* anatase titania in I41/amd, No. 141, Ti-site Ru, in the growth that favours it most, with chemical potentials relative to the elements of 0 eV for Ru and -6.41 eV for Ti: r2SCAN with HSE06 band edges (remark: not checked against measurements) formation energy at the VBM for charge state -2 7.42 eV, ΔH_f (E_F = E_VBM + E_g/2) 0.43 eV
* slab model of the orthorhombic Pca21 HfO2 (001) surface (free-standing, 12 cation layers), polar axis c, 1×2 cell, with 1 × (O²⁻ added on the positive face and O²⁻ taken off on the negative face) per 52 Å² cell: PBEsol on r2SCAN+rVV10 geometries (remark: not checked against measurements; rough, as the bare film leaves this phase) total-energy difference from the pristine slab per charge pair introduced at the surfaces (negative = stabilizing) 1.796 eV
* monoclinic gallia, O-site N, threefold (two tetrahedral Ga neighbors) O site, charge -1: PBEsol distance between N and its 2 nearest Ga neighbours 1.81 angstrom, N–Ga bond-stretching stiffness for each of the 2 Ga atoms closest to N 17.9 eV/Å², d(N–Ga) for the 3rd nearest Ga atom 1.85 angstrom, N–Ga stretching force constant for the 3rd nearest Ga atom 14.3 eV/Å²
* gaseous MoI5⁻, triplet, anion of: molybdenum pentaiodide: r2SCAN-D4//ωB97X-D3(BJ) (remark: the singlet is spin-contaminated, so the true gap is probably about twice this) singlet–triplet electronic energy gap (E_S − E_T) 0.37 eV
* alpha-quartz silicon dioxide, Si-site C neighboring interstitial O, charge -1, spin 1/2, about C1 symmetry, nucleus: O with 1 C at 1.32 Å and 1 Si at 1.84 Å, part of the defect, 2.17 Å from the atom with the most spin: HSE06 (remark: this charge is never the stable one) local p-channel spin population (PAW-sphere projection) 0.133 electrons
* bare TiN(100), Mo atom (in MoO2; bonded to 2 O, and to N of the surface) of the adsorbed product of the step MoO2Cl* → MoO2* + Cl* (earlier: MoO2Cl2 dissociates at its bond to Cl), coverage 0.86 per nm²: r2SCAN ΔSCF on r2SCAN+rVV10 geometries (remark: its lab check passed, but had no case like this; its calibration, in a metal, may not carry over; the product may have lower forms; less sure for a transition metal in a compound) Fermi-referenced Mo 3d5/2 XPS binding energy calibrated to a single measured peak 228.66 eV
* flat (110) face of Ru2Al3 in the Os2Al3 structure, with no adatoms or overlayer, primitive surface cell: r2SCAN + Boltzmann transport (remark: this method missed its lab check on pure metals) fraction of drift momentum lost in surface scattering, 1 - p (0 if specular) 0.401, Δρ·d per surface, thick-film limit, averaged over current directions 20.44 μΩ cm nm, surface-scattering contribution to the resistivity–thickness product per surface, thick-film limit, current along [1-10] 14.95 μΩ cm nm, surface-scattering contribution to the resistivity–thickness product per surface, thick-film limit, current along [001] 25.92 μΩ cm nm, pre-relaxation diffuseness 1 - p of electron scattering (0 if perfectly specular) 0.409, fully diffuse value of one surface's contribution to (ρ − ρ_0)d in a thick film 50.95 μΩ cm nm
* gas-phase dissociation Nb(vinyl)F4 → Nb(vinyl)F3 + F: r2SCAN-D4//ωB97X-D3(BJ) (remark: not checked against measurements) bond strength (BDE, 0 K) 5.46 eV
* gas-phase reaction In(nPr)Cl2 → InHCl2 + propene: PBE0-D3(BJ) (remark: not checked against measurements) reaction enthalpy change, ΔH_rxn (298 K) 118.1 kJ mol⁻¹, reaction entropy at 298 K and 1 bar 159 J/(mol K)
* a-InGaZnO4 obtained at a quenching rate of 270 K ps⁻¹, In atom (bonded to 5 O; to 4 O without the defect; 3.96 Å from the defect) at an O vacancy holding one H (charge +1; as H on metal; the missing O was bonded to 1 In and 3 Zn; nearest metals Zn at 1.9 Å, Zn at 2.3 Å, In at 2.6 Å, Zn at 2.9 Å and Ga at 3.2 Å): HSE06 on r2SCAN geometries (remark: such values missed their lab check, which had only other elements; a learned potential made the glass; includes a lasting rearrangement of the glass) indium-115 quadrupolar coupling C_Q -334 MHz
* gaseous IrCl(NH2)⁻, anion of: amidochloroiridium: ωB97M-V//ωB97X-D3(BJ) spin multiplicity of the ground state 3
* PtF5* on Si-terminated PtSi(011) (setting with b < a < c): detailed balance with unit sticking on optB88-vdW//rev-vdW-DF2 (remark: the same calculation in rev-vdW-DF2 missed its lab check on binding energies; some starts fell apart, so it may be short-lived) lg(k_des/s⁻¹) at T = 200 °C -51.6, lg(k_des/s⁻¹) at T = 300 °C -39.7, lg(k_des/s⁻¹) at T = 400 °C -31.3
* regular Si-Si bond with added NH near the interface of Si4O5N2 on Si(001), 1.0 Å into the Si from interface 1: r2SCAN (remark: one site in one model; a lower structure may be missing; not checked against measurements) passivation reaction energy (negative if exothermic) exchanging atoms with N2 molecules and H2 molecules (Fermi level at mid-gap of Si) -1.92 eV, passivation reaction energy (negative if exothermic) from NH3, releasing H2 (Fermi level at mid-gap of Si) -0.93 eV
* cyclo[CH(SiH3)CHCHCHCH]* on Si-terminated Mo3Si(110): detailed balance with unit sticking on r2SCAN+rVV10//rev-vdW-DF2 (remark: the same calculation in rev-vdW-DF2 missed its lab check on binding energies) lg(k_des/s⁻¹) at T = 200 °C -3.5, lg(k_des/s⁻¹) at T = 300 °C 0.4, lg(k_des/s⁻¹) at T = 400 °C 3.2
* elementary step CH2* + * → CH* + H* on θ-CuAl2(001) with Al termination: rev-vdW-DF2 (remark: not checked against measurements) reaction energy E_rxn, non-interacting separate adsorbates 0.39 eV
* BN in F-43m, Si on N's site: HSE06 (remark: not checked against measurements) 0–0 transition energy for electron capture starting from charge state 0 3.00 eV, relaxation energy E_rel (electron capture, initial charge 0) 0.68 eV, average phonon energy ⟨ħω⟩ for electron trapping at a defect of charge 0 136 meV, lower bound on the Huang–Rhys factor S for electron capture in charge state 0 5.0, classical NMP barrier (e⁻ capture, initial charge state 0) 1.97 eV, peak emission energy E_em for electron capture at charge 0 (if radiative) 2.32 eV